Computed values

Calculations on cubic CO2 (Fm-3m) with HSE06 (remark: doubtful: it includes the strain energy of another functional's geometry) yield a total energy with respect to the Pa-3 structure of 4180 meV/atom.

With SCAN, we obtain for cubic MgIrRhAl (F-43m) a DOS within ~0.2 eV of E_F of 0.237 states/eV per atom and an average band velocity magnitude at E_F of 10.47 10⁵ m/s.